First-principles data

Within GGA-PBEsol, monoclinic PtIrNi₂Si₄ [Pm, monoclinic] is found to have a ⟨dNN⟩ (Ir site, 10-fold coordination) of 2.551 Å.
monoclinic IrNi₃GeSi₃ [Pm, monoclinic] was studied in GGA-PBEsol, where its ⟨dNN⟩ (Ir site, 10-fold coordination) equals 2.559 Å.
monoclinic IrPd₂NiGe₄ [Pm, monoclinic] was studied in GGA-PBEsol, where its ⟨dNN⟩ (Ir site, 10-fold coordination) equals 2.691 Å.
Within GGA-PBEsol, monoclinic Co₂Pt₅IrSi₈ [Cm, monoclinic] is found to have a ⟨dNN⟩ (Ir site, 10-fold coordination) of 2.608 Å.
Within GGA-PBEsol, monoclinic Ir₄SiGe₃ [Cm, monoclinic] is found to have a ⟨dNN⟩ (Ir site, 10-fold coordination) of 2.663 Å.
monoclinic PtNi₂IrGe₂Si₂ [Pm, monoclinic] was studied in GGA-PBEsol, where its ⟨dNN⟩ (Ir site, 10-fold coordination) equals 2.636 Å.
Within GGA-PBEsol, monoclinic Ir₄GeSi₃ [Pm, monoclinic] is found to have a ⟨dNN⟩ (Ir site, 10-fold coordination) of 2.665 Å.
Within GGA-PBEsol, monoclinic Ir₈GeSi₇ [Cm, monoclinic] is found to have a ⟨dNN⟩ (Ir site, 10-fold coordination) of 2.654 Å.
Within GGA-PBE, PtIr3SiGe3 [Pm] is found to have a ⟨dNN⟩ (Ir site, 10-fold coordination) of 2.718 Å.
monoclinic PdIr₃GeSi₃ [Pm, monoclinic] was studied in GGA-PBEsol, where its ⟨dNN⟩ (Ir site, 10-fold coordination) equals 2.655 Å.
Within GGA-PBE, monoclinic PdIr₃Ge₂Si₂ [Pm, monoclinic] is found to have a ⟨dNN⟩ (Ir site, 10-fold coordination) of 2.695 Å.
Within GGA-PBEsol, monoclinic CoIrNi₂Ge₄ [Pm, monoclinic] is found to have a ⟨dNN⟩ (Ir site, 10-fold coordination) of 2.609 Å.